formula & symmetry & system & functional & largest spin moment on one atom [μB] \\
\hline
CoCuO3 & R-3 & Rh substituting for Co, 1 in 8 & HISS & 1.076 \\